GGA-PBEsol run on tetragonal NiCoSrP₂ in I-4m2 finished: second-order elastic constant C13 = 65.91 GPa, second-order elastic constant C33 = 91.90 GPa, second-order elastic constant C44 = 50.80 GPa, maximum spin magnetic moment on a single atom = 0.206 μB, Poisson's ratio ν_H in the Hill approximation = 0.293, polycrystalline longitudinal sound velocity = 5.070 km/s
PET-OMAD-S (machine-learned potential) run on monoclinic Sn₄Pb₄Se₂Te₃S₃ in C2/m finished: Debye temperature derived from elastic moduli = 202.1 K